compound	space group	system	method	remark	result
MgFe2P2O8	P1	neutral O vacancy (site 7 of 8), 26-atom cell	PBEsol+DMFT	-	largest long-lived d-shell local moment in the paramagnetic state 3.875 Bohr magnetons; maximum short-time (τ = 0) d-shell moment 3.893 Bohr magnetons
TiFeP	P-62m, #189	-	r2SCAN meta-GGA	-	a 5.928 angstrom; unit-cell parameter c 3.558 angstrom
HfZrNbS6	P312, #149	two-dimensional structure, 1L	rVV10	-	formation enthalpy -1.4 eV atom⁻¹
Y5HfP6	C2/m	-	MS-B86bl	-	mean density of states in a window of roughly ±0.4 eV centred on E_F 0.174 states/eV per atom
La2AuAl7	P4mm, #99	-	r2SCAN meta-GGA	-	a 4.370 angstrom; unit-cell parameter c 11.01 angstrom
BaPd2Ge	P6_3/mmc, #194	(11-20) surface plane, film thickness 6.6 Å	BLYP	-	electron work function 2.3 eV
Ni2In-type MnCoGe	-	Bi-for-Mn substitution (Bi_{Mn}), 1 out of 12	DFT (PBEsol)	doubtful: it relaxed to a cell whose proportions differ from the given one's by over 8%	mean density of states in a window of roughly ±0.4 eV centred on E_F 0.824 states/eV per atom; spin polarization near the Fermi level -10.82 %; net μ_spin per cell 30.29 Bohr magnetons; largest atomic spin magnetic moment 2.900 Bohr magnetons
Y3Cu4Si2	C2/m, #12	(001) surface plane, film thickness 7.7 Å	HISS	doubtful: it includes the strain energy of another functional's geometry	specific surface energy 1.2 J/m²
Ga2AlN2As	Imm2	In substituting for Al, 1 in 5	mBEEF	-	mean density of states in a window of roughly ±0.4 eV centred on E_F 0.075 states/eV per atom
BiSbSeTe2	R3m	sheet, 3 layers	rev-vdW-DF2	doubtful	IP 5.6 eV
Ga4S3Te3	Cm, #8	two-dimensional structure, 1L	HSE06+D3(BJ)	-	calculated electronic band gap 0.0 eV
Y5AsSb4	I4/mmm, #139	(100) surface plane, film thickness 8.6 Å	r2SCAN meta-GGA	-	electron work function 3.9 eV